First-principles data

Within r²SCAN+rVV10, MgAl2Se4 (I-42m) is found to have a bulk-to-shear modulus ratio of 2.06, a longitudinal sound velocity vL of 4.35 km/s, a S-wave velocity VS of 2.36 km/s, a mean sound velocity vm of 2.63 km/s, a Debye temperature TD of 269 K and a minimal lattice thermal conductivity (k_min) of 0.59 W m-1 K-1.
Within r²SCAN, La2CoGa6 (Fm-3m) (remark: metallic, and in good metals electrons carry most of the heat) is found to have a bulk-to-shear modulus ratio of 1.81, a longitudinal sound velocity vL of 4.33 km/s, a S-wave velocity VS of 2.44 km/s, a mean sound velocity vm of 2.72 km/s, a Debye temperature TD of 301 K and a minimal lattice thermal conductivity (k_min) of 0.71 W m-1 K-1.
CaInSb (Cmcm) was studied in r²SCAN+rVV10 (remark: metallic, and in good metals electrons carry most of the heat), where its bulk-to-shear modulus ratio equals 1.59, its longitudinal sound velocity vL equals 4.02 km/s, its S-wave velocity VS equals 2.35 km/s, its mean sound velocity vm equals 2.61 km/s, its Debye temperature TD equals 248 K and its minimal lattice thermal conductivity (k_min) equals 0.50 W m-1 K-1.
AuF4 (Fdd2) was studied in r²SCAN, where its bulk-to-shear modulus ratio equals 2.46, its longitudinal sound velocity vL equals 2.66 km/s, its S-wave velocity VS equals 1.36 km/s, its mean sound velocity vm equals 1.53 km/s, its Debye temperature TD equals 189 K and its minimal lattice thermal conductivity (k_min) equals 0.52 W m-1 K-1.
Within r²SCAN, NaSr3RhO6 (R-3c) is found to have a bulk-to-shear modulus ratio of 1.97, a longitudinal sound velocity vL of 5.74 km/s, a S-wave velocity VS of 3.16 km/s, a mean sound velocity vm of 3.52 km/s, a Debye temperature TD of 435 K and a minimal lattice thermal conductivity (k_min) of 1.2 W m-1 K-1.
Within r²SCAN, Rb4Ag3F10 (I4/mmm) (remark: metallic, and in good metals electrons carry most of the heat) is found to have a bulk-to-shear modulus ratio of 3.09, a longitudinal sound velocity vL of 3.96 km/s, a S-wave velocity VS of 1.88 km/s, a mean sound velocity vm of 2.12 km/s, a Debye temperature TD of 243 K and a minimal lattice thermal conductivity (k_min) of 0.64 W m-1 K-1.
Rb2NaCoF6 (Immm) was studied in r²SCAN+U, where its bulk-to-shear modulus ratio equals 2.14, its longitudinal sound velocity vL equals 4.38 km/s, its S-wave velocity VS equals 2.35 km/s, its mean sound velocity vm equals 2.62 km/s, its Debye temperature TD equals 318 K and its minimal lattice thermal conductivity (k_min) equals 0.84 W m-1 K-1.
V7O13 (P1) was studied in r²SCAN+U, where its bulk-to-shear modulus ratio equals 2.01, its longitudinal sound velocity vL equals 8.39 km/s, its S-wave velocity VS equals 4.59 km/s, its mean sound velocity vm equals 5.12 km/s, its Debye temperature TD equals 706 K and its minimal lattice thermal conductivity (k_min) equals 2.1 W m-1 K-1.
Within r²SCAN, Mo2Ru5AlB2 (P4/mbm) (remark: metallic, and in good metals electrons carry most of the heat) is found to have a bulk-to-shear modulus ratio of 1.55, a longitudinal sound velocity vL of 7.36 km/s, a S-wave velocity VS of 4.33 km/s, a mean sound velocity vm of 4.80 km/s, a Debye temperature TD of 619 K and a minimal lattice thermal conductivity (k_min) of 1.7 W m-1 K-1.
Within r²SCAN+rVV10, Ba2AgAuAs2 (P-6m2) (remark: metallic, and in good metals electrons carry most of the heat) is found to have a bulk-to-shear modulus ratio of 1.63, a longitudinal sound velocity vL of 3.74 km/s, a S-wave velocity VS of 2.17 km/s, a mean sound velocity vm of 2.41 km/s, a Debye temperature TD of 239 K and a minimal lattice thermal conductivity (k_min) of 0.50 W m-1 K-1.
Zr3InN (C2/m) was studied in r²SCAN (remark: metallic, and in good metals electrons carry most of the heat), where its bulk-to-shear modulus ratio equals 1.93, its longitudinal sound velocity vL equals 5.50 km/s, its S-wave velocity VS equals 3.05 km/s, its mean sound velocity vm equals 3.39 km/s, its Debye temperature TD equals 381 K and its minimal lattice thermal conductivity (k_min) equals 0.92 W m-1 K-1.
Within r²SCAN, HoPd3S4 (Pm-3n) (remark: metallic, and in good metals electrons carry most of the heat) is found to have a bulk-to-shear modulus ratio of 4.23, a longitudinal sound velocity vL of 4.74 km/s, a S-wave velocity VS of 2.01 km/s, a mean sound velocity vm of 2.27 km/s, a Debye temperature TD of 256 K and a minimal lattice thermal conductivity (k_min) of 0.70 W m-1 K-1.
C24H24CoN6O4 (P-1) was studied in r²SCAN+rVV10, where its bulk-to-shear modulus ratio equals 2.36, its longitudinal sound velocity vL equals 4.45 km/s, its S-wave velocity VS equals 2.32 km/s, its mean sound velocity vm equals 2.59 km/s, its Debye temperature TD equals 376 K and its minimal lattice thermal conductivity (k_min) equals 1.2 W m-1 K-1.
Within r²SCAN, Ba2Cu2O3 (C2/m) is found to have a bulk-to-shear modulus ratio of 2.90, a longitudinal sound velocity vL of 3.88 km/s, a S-wave velocity VS of 1.88 km/s, a mean sound velocity vm of 2.12 km/s, a Debye temperature TD of 228 K and a minimal lattice thermal conductivity (k_min) of 0.56 W m-1 K-1.
Ga2SeS2 (Imm2) was studied in r²SCAN, where its bulk-to-shear modulus ratio equals 1.53, its longitudinal sound velocity vL equals 4.06 km/s, its S-wave velocity VS equals 2.40 km/s, its mean sound velocity vm equals 2.66 km/s, its Debye temperature TD equals 279 K and its minimal lattice thermal conductivity (k_min) equals 0.61 W m-1 K-1.
Sc4CoRh2Pd (R-3m) was studied in r²SCAN (remark: metallic, and in good metals electrons carry most of the heat), where its bulk-to-shear modulus ratio equals 2.28, its longitudinal sound velocity vL equals 5.43 km/s, its S-wave velocity VS equals 2.86 km/s, its mean sound velocity vm equals 3.19 km/s, its Debye temperature TD equals 372 K and its minimal lattice thermal conductivity (k_min) equals 0.95 W m-1 K-1.
Hf13S24 (P-1) was studied in r²SCAN (remark: metallic, and in good metals electrons carry most of the heat), where its bulk-to-shear modulus ratio equals 1.38, its longitudinal sound velocity vL equals 3.73 km/s, its S-wave velocity VS equals 2.26 km/s, its mean sound velocity vm equals 2.50 km/s, its Debye temperature TD equals 265 K and its minimal lattice thermal conductivity (k_min) equals 0.58 W m-1 K-1.
Within r²SCAN+rVV10, Ag2ZnSnTe3S (Cm) is found to have a bulk-to-shear modulus ratio of 3.32, a longitudinal sound velocity vL of 3.47 km/s, a S-wave velocity VS of 1.61 km/s, a mean sound velocity vm of 1.81 km/s, a Debye temperature TD of 175 K and a minimal lattice thermal conductivity (k_min) of 0.39 W m-1 K-1.
Within r²SCAN, LaRhPdP2 (P4/nmm) (remark: metallic, and in good metals electrons carry most of the heat) is found to have a bulk-to-shear modulus ratio of 2.20, a longitudinal sound velocity vL of 5.49 km/s, a S-wave velocity VS of 2.92 km/s, a mean sound velocity vm of 3.26 km/s, a Debye temperature TD of 375 K and a minimal lattice thermal conductivity (k_min) of 0.94 W m-1 K-1.
Within r²SCAN, FeRh2Pt5 (Fmmm) (remark: metallic, and in good metals electrons carry most of the heat) is found to have a bulk-to-shear modulus ratio of 2.57, a longitudinal sound velocity vL of 4.62 km/s, a S-wave velocity VS of 2.34 km/s, a mean sound velocity vm of 2.62 km/s, a Debye temperature TD of 319 K and a minimal lattice thermal conductivity (k_min) of 0.86 W m-1 K-1.
Y3Al3Si2 (Cmcm) was studied in r²SCAN (remark: metallic, and in good metals electrons carry most of the heat), where its bulk-to-shear modulus ratio equals 1.52, its longitudinal sound velocity vL equals 6.18 km/s, its S-wave velocity VS equals 3.66 km/s, its mean sound velocity vm equals 4.05 km/s, its Debye temperature TD equals 434 K and its minimal lattice thermal conductivity (k_min) equals 0.97 W m-1 K-1.
Within r²SCAN, Y5Se2S5 (C2/m) (remark: metallic, and in good metals electrons carry most of the heat) is found to have a bulk-to-shear modulus ratio of 2.07, a longitudinal sound velocity vL of 5.33 km/s, a S-wave velocity VS of 2.89 km/s, a mean sound velocity vm of 3.22 km/s, a Debye temperature TD of 333 K and a minimal lattice thermal conductivity (k_min) of 0.75 W m-1 K-1.
Within r²SCAN, Ba4CaInAl5 (P-6m2) (remark: metallic, and in good metals electrons carry most of the heat) is found to have a bulk-to-shear modulus ratio of 1.61, a longitudinal sound velocity vL of 3.69 km/s, a S-wave velocity VS of 2.15 km/s, a mean sound velocity vm of 2.39 km/s, a Debye temperature TD of 225 K and a minimal lattice thermal conductivity (k_min) of 0.45 W m-1 K-1.
ordered Ta0.8Nb0.2Ru (P4/mmm) was studied in r²SCAN (remark: metallic, and in good metals electrons carry most of the heat), where its bulk-to-shear modulus ratio equals 3.05, its longitudinal sound velocity vL equals 5.11 km/s, its S-wave velocity VS equals 2.44 km/s, its mean sound velocity vm equals 2.74 km/s, its Debye temperature TD equals 325 K and its minimal lattice thermal conductivity (k_min) equals 0.88 W m-1 K-1.